DFT results

1. gas-phase cleavage of the parent ion CH2ClI⁺ into the fragment ion CHClI⁺ and atomic H: ωB97M-V//ωB97X-D3(BJ) (remark: not checked against measurements) energy change on dissociation at 0 K 2.40 eV